| Crystal | Method | Interfacial distance [Å] |
|---|---|---|
| CuAu (101) on Pb-terminated PbTiO3 (100) (tetragonal perovskite type) | r2SCAN+rVV10 | 2.58 |
| Sn (100) on MgTiO3 (0001) (ilmenite type) | r2SCAN+rVV10 | 2.48 |